DFT results

PBEsol run on (010) MgTi4N5 surface (Immm, orthorhombic), film thickness 8.4 Å finished: electron work function = 2.93 eV
HISS run on GdTe3, Se substituting for Te (6-fold site) in a sheet, 1 in 24 (remark: doubtful) finished: electron work function = 5.03 eV
LDA run on (11-20) MgLaCu2Ga2 surface (P-3m1, trigonal), film thickness 8.5 Å finished: electron work function = 4.00 eV
vdW-DF-cx run on CuGa2Te4 (I-42m), (101) surface, 15.5 Å film finished: electron work function = 5.02 eV
optPBE-vdW run on (101) CoPd4Al5 surface (P4/mmm, tetragonal), film thickness 11.6 Å finished: electron work function = 4.41 eV
HSE12 run on Cu2AsSe2S (Cmc21), (010) surface, 7.3 Å film finished: electron work function = 6.03 eV
r²SCAN run on BaNiGe2 (R-3m), (10-10) surface, 11.7 Å film finished: electron work function = 3.29 eV
r²SCAN run on NbRh (Pmma), (100) surface, 13.6 Å film finished: electron work function = 4.23 eV
r2SCAN+rVV10 run on (110) CrTiZrN3 surface (I4mm, tetragonal), film thickness 4.3 Å finished: electron work function = 2.77 eV
TM run on (100) LaPtGe3 surface (I4mm, tetragonal), film thickness 6.7 Å finished: electron work function = 3.97 eV
r²SCAN run on (001) Hf2TiNi2 surface (Immm, orthorhombic), film thickness 12.6 Å finished: electron work function = 3.18 eV
HSE12s run on (001) BaRh4Sn6 surface (I-42m, tetragonal), film thickness 9.6 Å finished: electron work function = 4.35 eV
HSE06 run on Pd8Au (I4/mmm), (100) surface, 12.4 Å film finished: electron work function = 4.73 eV
r²SCAN run on (100) MgGa2SiN4 surface (I-42m, tetragonal), film thickness 4.5 Å finished: electron work function = 5.80 eV
LDA run on Y2Zr2N3 (C2/m), (001) surface, 16.6 Å film finished: electron work function = 3.73 eV
r²SCAN run on (110) TiNbMnRu surface (F-43m, cubic), film thickness 8.6 Å (remark: doubtful: a missing or small moment may come from starting with too little spin, or none) finished: electron work function = 4.54 eV